First-principles data

rhombohedral Zr2GeTe [R3m, no. 160]
functional: DFT-r2SCAN
states at the Fermi level: 0.10 per eV per atom

monoclinic Ti2GeSi [P21/m, no. 11]
functional: DFT-r2SCAN
states at the Fermi level: 0.24 per eV per atom

tetragonal La5Ni2As [I4/mcm, no. 140]
functional: DFT-r2SCAN
states at the Fermi level: 0.99 per eV per atom

hexagonal Ba2PdAgSb2 [P-6m2, no. 187]
functional: r2SCAN+rVV10
states at the Fermi level: 0.24 per eV per atom

rhombohedral LaMgPt4Ga2 [R-3m, no. 166]
functional: DFT-r2SCAN
states at the Fermi level: 0.36 per eV per atom

monoclinic Ca2In5Bi5 [C2/m, no. 12]
functional: r2SCAN+rVV10
states at the Fermi level: 0.29 per eV per atom

monoclinic MgIrGa4 [C2/m, no. 12]
functional: DFT-r2SCAN
states at the Fermi level: 0.24 per eV per atom

orthorhombic Sr11Ca3 [Immm, no. 71]
functional: DFT-r2SCAN
states at the Fermi level: 0.86 per eV per atom